Calculated properties

cinnabar-type mercuric oxide, uniaxially strained by +0.75% along [1-100] by r2SCAN+D3(BJ)-ATM → calculated E_g (direct) 1.823 eV
InAl3P2As2 [No. 25], pressure: 1 GPa by PBEsol+SOC → calculated E_g (direct) 1.221 eV
In2GaAlAs4 [No. 25] by GW (G0W0 from PBE) → calculated E_g (direct) 0.923 eV
ordered Cs0.25Rb0.75H [No. 221] by HSE06@PBE → calculated E_g (direct) 3.374 eV